First-principles data

Formula; Functional; Interface separation energy [J m⁻²]; Adhesion energy Wad (capped at twice the metal's surface energy) [J m⁻²]; Contact angle [degrees]
RuAl(110)/Mo2C(101); r2SCAN+rVV10; 4.06; 4.06; 60